First-principles data

1. In₂Ti₃ (R-3m, no. 166): PBEsol density of states within about 0.2 eV of the Fermi level 0.976 states/eV per atom, spin polarisation near the Fermi level -28.30 %, largest spin moment on one atom 0.633 μB
2. HgCaO₂ (P6₃/mmc, no. 194), substitutional La on the Ca site, 1 in 8: HSE06 computed widest gap near the Fermi level 3.633 eV, computed gap between filled and empty levels 0.000 eV
3. Y3PtAl3Si2 (P-62m), (10-10) surface, 17.8 Å film: HSE12 work function 2.92 eV
4. V₅Ti (Cmmm, no. 65), (100) surface plane, 6.5 Å film: optB88-vdW work function 4.41 eV
5. AlTaHf₂C₃ (R3m, no. 160), neutral missing Al atom, 28-atom cell: r²SCAN density of states within about 0.4 eV of the Fermi level 0.306 states/eV per atom
6. Pd₄Zr₃P₄ (Immm, no. 71), neutral Pd-on-Zr antisite (14-fold site), 33-atom cell, from the pure elements: PBEsol formation energy 3.02 eV
7. Cu₃Ag₅ (P4/mmm, no. 123), substitutional Pb on the Ag site (site 2 of 3), 1 in 20: SOGGA (remark: doubtful: it includes the strain energy of another functional's geometry) substitution energy 0.39 eV
8. perovskite TiCaO₃ (Pnma, no. 62), substitutional Cu on the Ca site, 1 in 8: r2SCAN+D3(BJ)-ATM net spin moment of the cell 1 μB, largest spin moment on one atom 0.661 μB
9. SiGeC₂ (Pmn2₁, no. 31): LDA mean electron effective mass 0.36 m_e
10. scheelite NbGdO₄, (101) surface plane, 9.4 Å film: HISS largest spin moment on one atom 6.940 μB
11. In2TeS (Cm): vdW-DF2 computed band gap 0.32 eV
12. Mg5S4Se (I4/mmm), (100) surface, 3.7 Å film: PBEsol ionization energy 5.07 eV